First-principles data

| Formula | Symmetry | Case | Method | Remark | Result |
|---|---|---|---|---|---|
| bare Rh(111) | - | surface Rh atom (bonded to 9 Rh, and to N of the adsorbate; 0.1 Å above the adsorbate-free surface's top heavy atom; one of 3 alike) beside the adsorbed product of the step NMe2* → NMe* + CH3* (earlier: NMe2 is adsorbed alone), coverage 1.01 per nm² | r2SCAN on r2SCAN+rVV10 geometries | the product may have lower forms | net Bader charge of the rhodium atom in the ground state 0.14 e; final-state Bader charge of Rh, including the core-hole charge 0.01 e; spread of the Rh 3d5/2 initial-state shifts across like atoms (highest minus lowest) 0.07 eV |
| TaB2 | No. 191 | Rh_B defect | DFT-r2SCAN | - | Bader charge on Rh -1.38 e; local magnetic moment on Rh 0 μB; Ω_rel 14.2 Å3; shortest Rh-B interatomic distance 1.98 Å |